DFT results

HLE17 run on Hg1 Se4 Te1 Zn4 (space group Imm2) finished: calculated min. direct gap = 1.181 eV
r2SCAN meta-GGA run on Cr1 Hf2 N6 Ti1 Zr2 (space group C2) (remark: not the ground state) finished: formation energy per atom = -1.7 eV atom⁻¹